An In_Si center in tetragonal S2ScSi2V (space group P4mm) (1 in 8) was studied in r²SCAN (remark: doubtful), where its net spin moment of the cell equals 5.523 μB.

Within PW91, a Cd_In center (site 1 of 2) in rhombohedral GaInP2 (space group R3m) (1 in 8) (remark: doubtful) is found to have a net spin moment of the cell of 0.000 μB and a largest spin moment on one atom of 0.000 μB.

Within r²SCAN, a neutral H interstitial in SiGe (space group P21) (32-atom cell) (remark: doubtful) is found to have a net spin moment of the cell of 0.126 μB and a largest spin moment on one atom of 0.005 μB.

A V_Ga^× center (next to 1 Ga and 3 Se) in a sheet of Ga2SSe (36-atom cell) was studied in LDA (remark: doubtful), where its net spin moment of the cell equals 0.480 μB and its largest spin moment on one atom equals 0.041 μB.